With DFT (r2SCAN), we obtain for a substitutional C impurity at the O site (CO) in magnesium oxide in Fm-3m, no. 225 (charge +4, atom: Mg with 5 O at 1.94 to 2.17 Å and 1 C at 2.14 Å, 2.1 Å from the defect) a ground-state partial charge on magnesium from Bader analysis of 1.64 e and a Mg Bader charge variation ΔQ with respect to the perfect lattice of -0.03 e.
Calculations on an added Mg atom in a-WN (inserted into the largest voids, then relaxed, average over sites) with DFT (r2SCAN) (remark: a learned potential made the glass) yield a net Bader charge on Mg in the relaxed resting position of 1.72 e, a Bader volume of Mg at its equilibrium site of 4.9 Å³, a magnetic moment on Mg at its relaxed site of 0.0 μ_B and a d_NN of Mg at its relaxed site of 2.01 angstrom.
Calculations on Mg on Al's site at the antiphase boundary on (111) in scandium trialuminide in Pm-3m, no. 221 (R = 1/2[1-10]) with r²SCAN (VASP) yield a QTAIM charge of Mg in the site adjacent to the fault plane of 1.4 e, a d_min(Mg–Al) at the site closest to the fault plane of 2.852 angstrom, a distance of the Mg atom from its nominal position when occupying the site nearest the fault plane of 0.02 angstrom, a Q_Bader(Mg), far from the fault of 1.4 e, a shortest nearest-neighbour distance d(Mg–Al) at a site remote from the fault of 2.902 angstrom and an off-center displacement of Mg far from the fault of 0.00 angstrom.
With DFT (r2SCAN), we obtain for Mg on In's site at the inversion domain boundary of the type IDB* on (10-10) in indium nitride in P63mc, no. 186 (net charge -1 e) a QTAIM charge of Mg in the site adjacent to the fault plane of 1.70 e, a d_min(Mg–X) at the site nearest the fault plane, X = any neighboring atom of 2.091 angstrom, a Q_Bader(Mg), far from the fault of 1.70 e and a distance between Mg and its closest neighboring atom, far from the fault of 2.107 angstrom.
Calculations on Mg on Co's site in CoSi2 in Fm-3m with DFT (r2SCAN) yield a Bader charge on Mg of 1.52 e, a μ(Mg) of 0.0 μ_B, a relaxation volume of 15.0 Å³ and a d_min(Mg-Si) of 2.56 angstrom.
With DFT (r2SCAN), we obtain for Ta-site Mg in amorphous TaC (site average) (remark: a learned potential made the glass) a Bader charge of Mg of 1.67 e, a Bader region volume of the Mg atom of 5.2 Å³, a magnetic moment per Mg atom of 0.0 μ_B and a nearest-neighbour distance from Mg of 2.25 angstrom.
With DFT (r2SCAN), we obtain for an extra Mg atom in amorphous SiO2 of ordinary density, built by bond switching (charge +2, mean over cells) (remark: the glass is a bond-switching model) a Bader charge of Mg at the start of migration of 1.79 e, a total magnetic moment in the initial state of migration of 0 μ_B, a closest-atom distance from Mg at the starting site for migration of 2.03 angstrom and a distortion energy of the amorphous matrix in the initial state of migration of 2.01 eV.